Calculated properties

CaCu₂SiS₃Se (Cm) by PBEsol -> volume per atom 20.0 Å³/atom
Ba3HfTi2O9 (Amm2) by r2SCAN -> average electron effective mass 0.97 m₀
AlGaIn₂N₄ (Imm2) by r2SCAN -> volume per atom 13.4 Å³/atom
La2ZrO2 (I4/mmm) by AM05 -> near-Fermi-level density of states (DOS, window half-width ≈ 0.2 eV) 1.585 states/eV per atom